First-principles data

At the r2SCAN+rVV10 level, C10H10N4O in Cc, no. 9 shows an elastic modulus c46 of 0.4 GPa.

According to r2SCAN meta-GGA, Ba2Pd4AlSn in P-3m1, no. 164 has an elastic modulus c11 of 112 GPa, an elastic modulus c12 of 56.5 GPa, an elastic modulus c13 of 32.1 GPa, an elastic modulus c33 of 80.0 GPa, an elastic modulus c44 of 13.5 GPa and an elastic modulus c14 of -0.6 GPa.

According to r2SCAN meta-GGA, Ba3Zr2TiO9 in P-3m1, no. 164 has an elastic modulus c11 of 307 GPa, an elastic modulus c12 of 98.8 GPa, an elastic modulus c13 of 101 GPa, an elastic modulus c33 of 303 GPa, an elastic modulus c44 of 107 GPa and an elastic modulus c14 of -4.0 GPa.

At the r2SCAN meta-GGA level, βII-lithium orthovanadate shows an elastic modulus c44 of 35.5 GPa, an elastic modulus c55 of 41.7 GPa and an elastic modulus c66 of 35.2 GPa.

At the r2SCAN meta-GGA level, Sc2RuPt3Si4 in P-4m2, no. 115 shows an elastic modulus c11 of 255 GPa, an elastic modulus c12 of 132 GPa, an elastic modulus c13 of 151 GPa, an elastic modulus c33 of 259 GPa, an elastic modulus c44 of 55.9 GPa and an elastic modulus c66 of 89.2 GPa.

At the r2SCAN+U level, Ti7W6O30 in P1 shows an elastic modulus c44 of 63.8 GPa, an elastic modulus c55 of 67.8 GPa, an elastic modulus c66 of 57.3 GPa, an elastic modulus c14 of 4.0 GPa, an elastic modulus c15 of -2.9 GPa and an elastic modulus c16 of 0.9 GPa.

At the r2SCAN meta-GGA level, RbHIF7 in P-1, no. 2 shows an elastic modulus c45 of 0.3 GPa, an elastic modulus c46 of 0.9 GPa and an elastic modulus c56 of -1.1 GPa.

At the r2SCAN meta-GGA level, TiNbB4 in Immm shows an elastic modulus c44 of 259 GPa, an elastic modulus c55 of 255 GPa and an elastic modulus c66 of 278 GPa.

According to r2SCAN+U, AlTi2VO6 in P1, no. 1 has an elastic modulus c45 of -5.3 GPa, an elastic modulus c46 of -9.9 GPa and an elastic modulus c56 of 8.0 GPa.

At the r2SCAN+U level, Ba2VF6 in P2_1/c, no. 14 shows an elastic modulus c11 of 40.7 GPa, an elastic modulus c12 of 33.3 GPa, an elastic modulus c13 of 25.6 GPa, an elastic modulus c22 of 84.3 GPa, an elastic modulus c23 of 45.5 GPa and an elastic modulus c33 of 72.4 GPa.

According to r2SCAN meta-GGA, Zr2TiNi2Pd2As4 in Pm, no. 6 has an elastic modulus c44 of 71.1 GPa, an elastic modulus c55 of 47.0 GPa, an elastic modulus c66 of 71.0 GPa, an elastic modulus c15 of 5.1 GPa, an elastic modulus c25 of 0.2 GPa and an elastic modulus c35 of 4.2 GPa.

At the r2SCAN meta-GGA level, Zr5Sn4 in P6_3/mcm, no. 193 shows an elastic modulus c11 of 207 GPa, an elastic modulus c12 of 72.6 GPa, an elastic modulus c13 of 56.8 GPa, an elastic modulus c33 of 212 GPa and an elastic modulus c44 of 64.6 GPa.

According to r2SCAN meta-GGA, Ca2Pd3Sb2 in C2/m, no. 12 has an elastic modulus c11 of 106 GPa, an elastic modulus c12 of 64.2 GPa, an elastic modulus c13 of 48.9 GPa, an elastic modulus c22 of 113 GPa, an elastic modulus c23 of 57.5 GPa and an elastic modulus c33 of 136 GPa.

At the r2SCAN meta-GGA level, Zr2Ni2In in P4/mbm, no. 127 shows an elastic modulus c11 of 215 GPa, an elastic modulus c12 of 105 GPa, an elastic modulus c13 of 101 GPa, an elastic modulus c33 of 208 GPa, an elastic modulus c44 of 68.3 GPa and an elastic modulus c66 of 74.4 GPa.

At the r2SCAN+rVV10 level, C12H28Br12Cu6N4Pb in R-3 shows an elastic modulus c11 of 34.9 GPa, an elastic modulus c12 of 18.7 GPa, an elastic modulus c13 of 13.6 GPa, an elastic modulus c33 of 46.1 GPa, an elastic modulus c44 of 6.0 GPa and an elastic modulus c14 of -1.1 GPa.

At the r2SCAN+U level, Y2FeIrO7 in Imma shows an elastic modulus c11 of 316 GPa, an elastic modulus c12 of 124 GPa, an elastic modulus c13 of 125 GPa, an elastic modulus c22 of 328 GPa, an elastic modulus c23 of 121 GPa and an elastic modulus c33 of 331 GPa.

According to r2SCAN+rVV10, Y2Se in Cmcm, no. 63 has an elastic modulus c44 of 31.8 GPa, an elastic modulus c55 of 31.3 GPa and an elastic modulus c66 of 47.5 GPa.

According to r2SCAN meta-GGA, Ti5CoSb2 in I4/mcm, no. 140 has an elastic modulus c11 of 223 GPa, an elastic modulus c12 of 82.4 GPa, an elastic modulus c13 of 68.9 GPa, an elastic modulus c33 of 182 GPa, an elastic modulus c44 of 41.2 GPa and an elastic modulus c66 of 79.0 GPa.

At the r2SCAN+rVV10 level, Y5InSe4 in I4/m, no. 87 shows an elastic modulus c11 of 164 GPa, an elastic modulus c12 of 38.1 GPa, an elastic modulus c13 of 20.2 GPa, an elastic modulus c33 of 189 GPa, an elastic modulus c44 of 28.5 GPa and an elastic modulus c66 of 46.6 GPa.

At the r2SCAN meta-GGA level, Cd2ZnO3 in Imm2, no. 44 shows an elastic modulus c11 of 155 GPa, an elastic modulus c12 of 81.2 GPa, an elastic modulus c13 of 108 GPa, an elastic modulus c22 of 170 GPa, an elastic modulus c23 of 119 GPa and an elastic modulus c33 of 135 GPa.

According to r2SCAN meta-GGA, Zr6FeZn2 in P-62m has an elastic modulus c11 of 156 GPa, an elastic modulus c12 of 74.6 GPa, an elastic modulus c13 of 77.5 GPa, an elastic modulus c33 of 115 GPa and an elastic modulus c44 of 33.5 GPa.

At the r2SCAN+rVV10 level, CdS2O3·2H2O in P2_1/c, no. 14 shows an elastic modulus c11 of 62.6 GPa, an elastic modulus c12 of 14.5 GPa, an elastic modulus c13 of 21.9 GPa, an elastic modulus c22 of 78.8 GPa, an elastic modulus c23 of 23.8 GPa and an elastic modulus c33 of 51.6 GPa.

At the r2SCAN+U level, Ni3PtO6 in R3 shows an elastic modulus c11 of 312 GPa, an elastic modulus c12 of 150 GPa, an elastic modulus c13 of 138 GPa, an elastic modulus c33 of 279 GPa, an elastic modulus c44 of 86.4 GPa and an elastic modulus c14 of 0.8 GPa.

According to r2SCAN+U, brownmillerite-type Ca2FeGaO5 has an elastic modulus c11 of 226 GPa, an elastic modulus c12 of 89.8 GPa, an elastic modulus c13 of 96.7 GPa, an elastic modulus c22 of 210 GPa, an elastic modulus c23 of 109 GPa and an elastic modulus c33 of 238 GPa.